Relaxed structures from a DFT study of Pd on Ge's site at the perfect screw dislocation in Ge (Fd-3m)

They can include metastable forms and reference structures, such as a clean host or a free molecule. Learned potentials proposed many of the starting structures, and made any amorphous part.

The defect in the dipole's cell (Ge575Pd, charge +2), relaxed in r2SCAN:
576
Lattice="21.2816 -19.7002 2.0054 20.7081 19.7002 -2.014 0 0 16.0607" pbc="T T T"
Ge 30.176 10.249 -1
Ge 27.844 9.468 -0.776
Ge 13.863 6.906 -0.667
Ge 13.868 9.366 -0.737
Ge 25.53 6.187 -0.57
Ge 16.186 10.205 -0.591
Ge 23.176 10.282 -0.575
Ge 16.183 12.667 -0.554
Ge 25.487 13.588 -0.61
Ge 18.553 6.138 -0.498
Ge 20.868 6.979 -0.488
Ge 20.857 9.442 -0.531
Ge 23.167 12.747 -0.517
Ge 18.497 13.506 -0.476
Ge 18.587 3.678 -0.349
Ge 18.472 15.967 -0.33
Ge 20.777 16.821 -0.311
Ge 14.187 -0.472 0.048
Ge 16.446 0.378 -0.036
Ge 40.792 0.403 0.01
Ge 20.705 19.278 -0.044
Ge 33.714 0.353 0.064
Ge 5.833 0.474 0.087
Ge 25.762 -3.661 0.401
Ge 14.113 -2.937 0.377
Ge 30.294 0.447 0.425
Ge 5.713 2.924 0.378
Ge 36.076 3.634 0.426
Ge 28.086 -2.824 0.547
Ge 33.748 2.807 0.596
Ge 8.045 3.677 0.63
Ge 11.833 -3.874 0.672
Ge 8.045 6.158 0.731
Ge 11.826 -6.294 0.753
Ge 30.469 -6.946 0.856
Ge 31.359 6.967 0.886
Ge 10.359 9.43 0.998
Ge 31.358 9.43 0.959
Ge 9.472 -6.988 1.087
Ge 10.36 6.961 1.084
Ge 32.77 -6.1 1.181
Ge 32.745 -3.584 1.244
Ge 29.016 6.237 1.194
Ge 12.691 10.218 1.213
Ge 29.016 3.799 1.265
Ge 26.679 10.285 1.278
Ge 26.675 12.756 1.345
Ge 7.062 -2.773 1.44
Ge 12.749 2.8 1.4
Ge 15.049 6.106 1.386
Ge 24.362 7.005 1.447
Ge 17.361 9.401 1.433
Ge 24.352 9.469 1.416
Ge 15.009 13.49 1.439
Ge 15.068 3.643 1.543
Ge 22.044 6.168 1.527
Ge 17.368 6.94 1.483
Ge 19.678 10.24 1.475
Ge 19.667 12.701 1.525
Ge 21.98 13.544 1.513
Ge 4.749 -3.641 1.565
Ge 35.094 -2.919 1.593
Ge 26.725 2.907 1.577
Ge 10.751 -0.565 1.68
Ge 19.764 2.859 1.693
Ge 22.072 3.704 1.667
Ge 21.949 16.004 1.667
Ge 26.711 0.445 1.894
Ge 17.543 -0.45 2.031
Ge 35.003 -0.469 1.963
Ge 24.432 -0.4 1.974
Ge 2.281 0.438 1.992
Ge 12.968 0.372 1.964
Ge 19.847 0.401 1.975
Ge 37.319 0.387 2.02
Ge 6.969 -0.338 2.117
Ge 20.033 -16.84 2.29
Ge 22.34 -15.985 2.304
Ge 22.247 -3.692 2.299
Ge 17.597 -2.91 2.279
Ge 24.557 -2.845 2.343
Ge 22.321 -13.524 2.444
Ge 19.962 -6.995 2.444
Ge 15.287 -3.752 2.386
Ge 37.261 2.833 2.383
Ge 4.54 3.742 2.39
Ge 17.659 -12.764 2.492
Ge 24.636 -12.682 2.515
Ge 17.651 -10.298 2.54
Ge 24.638 -10.219 2.548
Ge 19.97 -9.46 2.493
Ge 15.302 -6.212 2.531
Ge 22.278 -6.154 2.452
Ge 15.335 -13.596 2.589
Ge 26.964 -6.916 2.617
Ge 10.622 -2.891 2.618
Ge 12.986 -9.498 2.745
Ge 26.955 -9.375 2.685
Ge 12.988 -7.045 2.748
Ge 29.325 -3.645 2.682
Ge 32.55 3.672 2.705
Ge 29.301 -6.119 2.809
Ge 9.197 3.011 2.764
Ge 32.548 6.135 2.829
Ge 30.129 0.609 3.029
Ge 30.176 10.265 3.022
Ge 9.098 0.601 3.05
Ge 33.971 -7.018 3.2
Ge 8.298 -6.129 3.165
Ge 30.2 3.021 3.234
Ge 11.546 6.118 3.162
Ge 8.311 -3.654 3.286
Ge 31.636 -2.866 3.333
Ge 11.55 3.647 3.311
Ge 13.869 6.937 3.347
Ge 27.855 7.001 3.267
Ge 13.862 9.404 3.274
Ge 27.849 9.467 3.26
Ge 16.187 10.215 3.422
Ge 23.172 10.274 3.438
Ge 25.482 13.576 3.392
Ge 18.545 6.132 3.515
Ge 25.53 6.194 3.451
Ge 20.862 6.972 3.523
Ge 20.853 9.436 3.482
Ge 16.179 12.675 3.46
Ge 23.163 12.738 3.495
Ge 18.494 13.514 3.539
Ge 36.277 -3.752 3.593
Ge 3.542 -2.837 3.631
Ge 16.261 2.82 3.61
Ge 25.552 3.733 3.58
Ge 38.584 -2.91 3.698
Ge 23.245 2.891 3.695
Ge 18.575 3.668 3.661
Ge 18.469 15.976 3.688
Ge 20.773 16.825 3.709
Ge 27.986 -0.34 3.891
Ge 38.539 -0.453 3.97
Ge 3.373 -0.392 3.992
Ge 21.023 -0.418 4.005
Ge 16.309 0.371 3.986
Ge 23.314 0.434 3.968
Ge 40.836 0.402 4.008
Ge 20.694 19.28 4.007
Ge 13.987 -0.487 4.098
Ge 33.983 0.381 4.079
Ge 5.631 0.46 4.067
Ge 23.517 -16.807 4.286
Ge 18.865 -16.024 4.334
Ge 18.769 -3.726 4.302
Ge 21.077 -2.876 4.276
Ge 18.795 -6.188 4.446
Ge 25.754 -3.638 4.416
Ge 14.111 -2.936 4.391
Ge 31.776 -0.57 4.358
Ge 5.708 2.923 4.395
Ge 18.838 -13.562 4.479
Ge 25.807 -13.5 4.525
Ge 21.153 -12.719 4.462
Ge 21.147 -10.255 4.504
Ge 23.465 -9.414 4.541
Ge 16.48 -7.023 4.526
Ge 23.46 -6.949 4.485
Ge 28.071 -2.781 4.533
Ge 36.07 3.65 4.453
Ge 14.171 -12.778 4.645
Ge 16.484 -9.485 4.564
Ge 25.779 -6.107 4.58
Ge 11.777 -3.686 4.649
Ge 33.752 2.81 4.608
Ge 28.128 -12.683 4.695
Ge 14.168 -10.322 4.706
Ge 28.131 -10.226 4.708
Ge 7.987 3.861 4.685
Ge 11.781 -6.166 4.755
Ge 7.999 6.28 4.762
Ge 30.47 -6.985 4.881
Ge 31.357 6.964 4.9
Ge 30.46 -9.445 4.958
Ge 10.364 9.426 5.017
Ge 31.357 9.427 4.971
Ge 9.465 -6.967 5.114
Ge 10.354 6.967 5.094
Ge 32.823 -6.293 5.209
Ge 29.038 6.166 5.245
Ge 32.836 -3.873 5.276
Ge 29.037 3.696 5.347
Ge 12.695 10.2 5.263
Ge 26.663 10.306 5.29
Ge 7.07 -2.814 5.422
Ge 12.759 2.764 5.447
Ge 15.045 6.098 5.399
Ge 17.359 9.401 5.447
Ge 24.346 9.469 5.431
Ge 26.658 12.765 5.363
Ge 22.036 6.17 5.54
Ge 17.367 6.935 5.5
Ge 24.352 7.006 5.463
Ge 19.679 10.24 5.49
Ge 19.669 12.705 5.539
Ge 15.014 13.481 5.465
Ge 21.986 13.547 5.528
Ge 4.752 -3.662 5.567
Ge 35.112 -2.939 5.607
Ge 26.712 2.92 5.6
Ge 15.076 3.627 5.563
Ge 9.063 0.553 5.694
Ge 19.755 2.86 5.702
Ge 22.063 3.708 5.678
Ge 21.955 16.011 5.681
Ge 26.82 0.468 5.895
Ge 17.541 -0.453 5.994
Ge 35.189 -0.479 5.983
Ge 6.847 -0.387 5.984
Ge 24.507 -0.388 5.997
Ge 19.828 0.401 5.958
Ge 37.443 0.374 6.039
Ge 12.85 0.328 6.127
Ge 2.283 0.435 6.064
Ge 20.047 -16.843 6.304
Ge 22.351 -15.994 6.317
Ge 22.252 -3.685 6.319
Ge 17.589 -2.91 6.285
Ge 15.282 -3.756 6.404
Ge 24.563 -2.837 6.367
Ge 37.278 2.82 6.386
Ge 4.538 3.74 6.405
Ge 22.329 -13.532 6.458
Ge 17.662 -12.753 6.51
Ge 24.642 -12.691 6.53
Ge 19.973 -9.452 6.512
Ge 19.965 -6.99 6.464
Ge 15.302 -6.216 6.538
Ge 22.28 -6.148 6.47
Ge 15.345 -13.589 6.616
Ge 17.656 -10.291 6.559
Ge 24.635 -10.231 6.563
Ge 26.953 -6.951 6.625
Ge 9.196 2.878 6.632
Ge 12.981 -9.492 6.732
Ge 26.96 -9.417 6.693
Ge 12.979 -7.031 6.713
Ge 29.271 -3.669 6.662
Ge 32.51 3.642 6.73
Ge 29.276 -6.139 6.814
Ge 10.625 -3.018 6.781
Ge 32.526 6.116 6.844
Ge 31.723 -0.628 6.964
Ge 30.174 10.256 7.035
Ge 10.721 -0.608 7.064
Ge 8.278 -6.126 7.191
Ge 31.623 -3.041 7.2
Ge 11.525 6.11 7.172
Ge 33.983 -7.05 7.275
Ge 8.273 -3.656 7.335
Ge 11.508 3.637 7.296
Ge 27.835 7.036 7.253
Ge 13.868 9.365 7.296
Ge 27.838 9.485 7.257
Ge 30.192 2.883 7.359
Ge 13.863 6.905 7.365
Ge 16.185 10.205 7.441
Ge 25.488 13.585 7.42
Ge 18.554 6.139 7.533
Ge 25.523 6.196 7.462
Ge 20.871 6.977 7.543
Ge 20.858 9.441 7.5
Ge 23.177 10.28 7.456
Ge 16.181 12.668 7.481
Ge 23.167 12.746 7.513
Ge 36.281 -3.761 7.609
Ge 3.561 -2.842 7.64
Ge 16.281 2.829 7.637
Ge 25.537 3.738 7.602
Ge 18.495 13.507 7.558
Ge 38.581 -2.912 7.723
Ge 23.229 2.894 7.705
Ge 18.589 3.677 7.682
Ge 18.468 15.969 7.706
Ge 20.773 16.821 7.725
Ge 33.841 0.311 7.923
Ge 23.276 0.434 7.95
Ge 38.528 -0.46 8.037
Ge 3.507 -0.393 8.023
Ge 20.978 -0.419 8.004
Ge 27.839 -0.396 8.014
Ge 16.453 0.381 7.994
Ge 20.691 19.277 8.008
Ge 14.191 -0.47 8.078
Ge 40.806 0.401 8.05
Ge 5.827 0.471 8.123
Ge 23.514 -16.806 8.314
Ge 18.871 -16.022 8.345
Ge 18.758 -3.723 8.315
Ge 21.064 -2.876 8.287
Ge 30.048 0.56 8.272
Ge 25.75 -3.665 8.431
Ge 14.115 -2.935 8.408
Ge 5.71 2.921 8.411
Ge 36.067 3.62 8.449
Ge 18.843 -13.563 8.491
Ge 21.155 -12.721 8.473
Ge 21.147 -10.26 8.517
Ge 16.468 -7.026 8.543
Ge 23.455 -6.96 8.5
Ge 18.784 -6.186 8.461
Ge 25.809 -13.501 8.55
Ge 16.476 -9.488 8.581
Ge 23.462 -9.421 8.555
Ge 25.773 -6.128 8.59
Ge 28.067 -2.826 8.57
Ge 33.754 2.752 8.577
Ge 14.15 -12.773 8.661
Ge 14.149 -10.304 8.719
Ge 11.834 -3.871 8.703
Ge 8.043 3.673 8.662
Ge 28.121 -12.666 8.762
Ge 28.125 -10.214 8.752
Ge 11.827 -6.292 8.785
Ge 8.043 6.153 8.763
Ge 30.462 -6.98 8.89
Ge 31.354 6.969 8.92
Ge 30.461 -9.444 8.974
Ge 10.357 9.421 9.034
Ge 31.36 9.431 8.99
Ge 9.472 -6.983 9.12
Ge 10.358 6.954 9.118
Ge 32.786 -6.203 9.229
Ge 29.001 6.272 9.242
Ge 32.789 -3.743 9.3
Ge 28.995 3.851 9.318
Ge 12.692 10.196 9.261
Ge 26.679 10.287 9.318
Ge 12.75 2.802 9.431
Ge 15.049 6.108 9.42
Ge 24.352 9.47 9.449
Ge 26.675 12.757 9.38
Ge 7.062 -2.774 9.471
Ge 17.369 6.939 9.515
Ge 24.362 7.007 9.484
Ge 17.361 9.401 9.465
Ge 19.678 10.24 9.507
Ge 15.004 13.485 9.477
Ge 21.981 13.543 9.545
Ge 4.749 -3.643 9.596
Ge 35.099 -2.94 9.614
Ge 26.713 2.918 9.606
Ge 15.069 3.644 9.576
Ge 22.045 6.167 9.561
Ge 19.667 12.701 9.558
Ge 10.753 -0.564 9.709
Ge 19.765 2.859 9.727
Ge 22.073 3.703 9.705
Ge 21.948 16.003 9.7
Ge 26.628 0.455 9.931
Ge 34.966 -0.494 9.956
Ge 24.373 -0.396 10.013
Ge 2.27 0.435 10.036
Ge 12.971 0.374 9.994
Ge 19.85 0.402 10.015
Ge 37.282 0.365 10.041
Ge 17.545 -0.449 10.067
Ge 6.97 -0.339 10.15
Ge 20.037 -16.842 10.324
Ge 22.341 -15.988 10.337
Ge 22.238 -3.696 10.329
Ge 17.597 -2.91 10.311
Ge 15.288 -3.751 10.417
Ge 24.541 -2.843 10.368
Ge 37.248 2.816 10.408
Ge 4.537 3.74 10.424
Ge 22.321 -13.527 10.476
Ge 17.655 -12.768 10.52
Ge 24.633 -12.688 10.546
Ge 19.968 -9.462 10.524
Ge 19.959 -6.999 10.476
Ge 22.272 -6.157 10.482
Ge 15.335 -13.61 10.616
Ge 17.65 -10.303 10.572
Ge 24.633 -10.227 10.579
Ge 26.952 -6.932 10.644
Ge 15.302 -6.211 10.562
Ge 10.624 -2.889 10.649
Ge 26.947 -9.387 10.714
Ge 29.304 -3.676 10.692
Ge 32.549 3.632 10.707
Ge 12.987 -9.496 10.777
Ge 12.989 -7.044 10.779
Ge 29.283 -6.14 10.831
Ge 9.197 3.011 10.795
Ge 32.547 6.102 10.846
Ge 30.115 0.559 10.873
Ge 9.1 0.601 11.081
Ge 30.178 10.264 11.054
Ge 8.299 -6.128 11.197
Ge 30.203 2.966 11.225
Ge 11.546 6.117 11.195
Ge 33.975 -7.05 11.257
Ge 8.313 -3.653 11.318
Ge 31.625 -2.947 11.283
Ge 11.55 3.646 11.343
Ge 27.857 7.004 11.319
Ge 13.862 9.4 11.319
Ge 27.85 9.47 11.304
Ge 13.87 6.933 11.387
Ge 25.483 13.576 11.425
Ge 18.546 6.13 11.547
Ge 25.532 6.194 11.488
Ge 20.854 9.435 11.513
Ge 16.187 10.214 11.456
Ge 23.172 10.274 11.471
Ge 16.178 12.675 11.494
Ge 23.165 12.737 11.526
Ge 36.265 -3.754 11.627
Ge 16.262 2.819 11.643
Ge 25.558 3.733 11.619
Ge 20.862 6.972 11.556
Ge 18.492 13.514 11.572
Ge 38.57 -2.912 11.736
Ge 3.542 -2.839 11.663
Ge 23.25 2.891 11.734
Ge 18.575 3.667 11.694
Ge 18.464 15.976 11.721
Ge 20.769 16.824 11.741
Ge 27.987 -0.331 11.861
Ge 38.467 -0.458 12.025
Ge 3.376 -0.394 12.026
Ge 16.31 0.371 12.02
Ge 23.314 0.435 12.027
Ge 20.685 19.28 12.035
Ge 13.989 -0.487 12.13
Ge 21.023 -0.417 12.055
Ge 33.851 0.317 12.072
Ge 40.786 0.395 12.057
Ge 5.632 0.461 12.1
Ge 23.515 -16.809 12.321
Ge 18.769 -3.727 12.335
Ge 21.077 -2.877 12.31
Ge 31.64 -0.697 12.27
Ge 18.852 -16.033 12.363
Ge 25.749 -3.637 12.433
Ge 14.112 -2.937 12.422
Ge 5.709 2.924 12.426
Ge 18.832 -13.57 12.508
Ge 21.148 -12.723 12.492
Ge 21.144 -10.259 12.534
Ge 23.458 -6.951 12.515
Ge 18.793 -6.189 12.477
Ge 28.06 -2.766 12.532
Ge 36.046 3.627 12.474
Ge 25.806 -13.502 12.557
Ge 16.481 -9.49 12.594
Ge 23.463 -9.416 12.571
Ge 16.478 -7.027 12.557
Ge 25.778 -6.105 12.605
Ge 33.73 2.766 12.623
Ge 14.165 -12.79 12.669
Ge 28.126 -12.685 12.727
Ge 14.166 -10.333 12.735
Ge 28.127 -10.228 12.738
Ge 11.777 -3.686 12.68
Ge 7.988 3.863 12.717
Ge 11.782 -6.166 12.786
Ge 8 6.283 12.793
Ge 30.46 -6.986 12.909
Ge 31.365 6.945 12.921
Ge 30.455 -9.446 12.991
Ge 10.363 9.433 13.049
Ge 31.359 9.414 12.997
Ge 9.466 -6.968 13.145
Ge 10.354 6.972 13.127
Ge 32.805 -6.289 13.25
Ge 32.799 -3.862 13.287
Ge 29.059 6.12 13.274
Ge 12.69 10.217 13.302
Ge 26.663 10.306 13.328
Ge 29.078 3.629 13.37
Ge 15.047 6.092 13.433
Ge 26.659 12.766 13.397
Ge 7.072 -2.814 13.452
Ge 12.759 2.762 13.478
Ge 17.367 6.934 13.531
Ge 24.353 7.005 13.497
Ge 17.361 9.399 13.478
Ge 24.346 9.468 13.464
Ge 19.679 10.239 13.52
Ge 15.011 13.487 13.498
Ge 4.755 -3.662 13.598
Ge 35.078 -2.949 13.638
Ge 26.737 2.906 13.631
Ge 15.076 3.623 13.595
Ge 22.037 6.169 13.573
Ge 19.672 12.703 13.568
Ge 21.987 13.548 13.557
Ge 9.066 0.553 13.723
Ge 19.757 2.859 13.736
Ge 22.065 3.708 13.713
Ge 21.959 16.011 13.709
Ge 26.906 0.458 13.932
Ge 17.541 -0.455 14.03
Ge 6.851 -0.387 14.014
Ge 24.564 -0.386 14.039
Ge 19.827 0.401 14
Ge 35.002 -0.5 14.053
Ge 2.278 0.436 14.093
Ge 37.316 0.357 14.104
Ge 12.848 0.327 14.158
Ge 20.034 -16.847 14.335
Ge 22.343 -15.996 14.349
Ge 22.26 -3.683 14.35
Ge 17.589 -2.912 14.317
Ge 15.283 -3.758 14.435
Ge 24.576 -2.837 14.396
Ge 37.249 2.812 14.418
Ge 4.539 3.745 14.435
Ge 22.326 -13.532 14.489
Ge 17.652 -12.763 14.538
Ge 19.97 -9.456 14.542
Ge 19.966 -6.991 14.495
Ge 22.283 -6.147 14.5
Ge 15.334 -13.607 14.641
Ge 24.643 -12.686 14.561
Ge 17.652 -10.298 14.588
Ge 24.64 -10.221 14.593
Ge 15.301 -6.218 14.568
Ge 26.968 -9.399 14.722
Ge 12.979 -7.036 14.743
Ge 26.965 -6.925 14.652
Ge 29.269 -3.606 14.66
Ge 9.197 2.878 14.662
Ge 12.981 -9.497 14.76
Ge 29.297 -6.097 14.841
Ge 10.624 -3.019 14.811
Pd 31.797 -0.408 14.807
Ge 32.537 3.643 14.756
Ge 32.535 6.116 14.873
Ge 31.597 -2.813 15.134
Ge 10.72 -0.61 15.095
Ge 8.278 -6.127 15.221
Ge 11.526 6.111 15.202
Ge 33.97 -7.022 15.314
Ge 11.509 3.638 15.326
Ge 27.847 7.011 15.273
Ge 8.273 -3.656 15.365
Ge 30.265 2.786 15.378
Ge 36.264 -3.755 15.641
Ge 25.552 3.726 15.629
Ge 3.563 -2.84 15.668
Ge 16.28 2.826 15.667
Ge 23.241 2.89 15.735
Ge 38.571 -2.914 15.755
Ge 3.514 -0.391 16.045
Ge 20.999 -0.418 16.036
Ge 23.309 0.431 15.981
Ge 38.504 -0.459 16.055
Ge 28.005 -0.393 16.059
Ge 23.513 -16.804 16.343
Ge 18.763 -3.721 16.345
Ge 21.071 -2.875 16.318
Ge 18.853 -16.034 16.375
Ge 18.833 -13.57 16.52
Ge 21.149 -12.725 16.503
Ge 21.145 -10.261 16.547
Ge 23.46 -6.956 16.53
Ge 18.786 -6.185 16.491
Ge 25.812 -13.494 16.58
Ge 16.476 -9.488 16.61
Ge 23.463 -9.419 16.585
Ge 16.47 -7.025 16.573
Ge 25.782 -6.122 16.622
Ge 14.154 -12.772 16.687
Ge 14.15 -10.304 16.748
Ge 28.125 -12.655 16.791
Ge 28.131 -10.198 16.782
Ge 30.468 -9.42 17.003
